Calculated properties

According to DFT (r2SCAN), PdPtB (P2/m, #10) has a Bader partial charge averaged over Pd sites of 0.00 e, a Bader partial charge averaged over Pt sites of -0.34 e and a Bader partial charge averaged over B sites of 0.33 e.